Computed values

rearranged form of amorphous Al2O3 with F, one impact of a neutral 25 eV Ar atom, incident along the normal, aimed at a point 0.1 Å from the highest Al atom, on a line that passes 0.84 Å from F 1.3 Å above the top and 0.10 Å from Al at the top, slab at 0 K | r²SCAN molecular dynamics (remark: one trajectory, not a mean; a learned potential made the glass) | total kinetic energy of the atoms remaining at the end of the 238 fs trajectory: 7.72 eV | rise in the system's potential energy when the run ends at 238 fs: 10.81 eV | time-integrated power lost through damping to the surrounding solid at the end of the 238 fs trajectory: 5.40 eV
rhombohedral LaAlO$_{3}$ (R$\bar{3}$c, No. 167), vanadium atom occupying an Al lattice site, minimum-energy configuration at every charge state | HSE06 (remark: rough, as the host's stress is far from linear; the supercell may bias an open shell's anisotropy; a doubtful electronic state; not checked against measurements) | ΔE^f (q = 0, hydrostatic, ΔV/V$_{0}$ = -1.5%): 121 meV | ΔE^f (q = 0, hydrostatic, ΔV/V$_{0}$ = +1.5%): -116 meV | strain-induced shift in formation energy under +2% in-plane biaxial strain on (001), charge state q = 0: -284 meV | change in defect formation energy at -1% strain under uniaxial stress along [100] for charge state 0, most favorable orientation: 14 meV | change in defect formation energy at +1% strain under uniaxial stress along [100] for charge state 0, most favorable orientation: -45 meV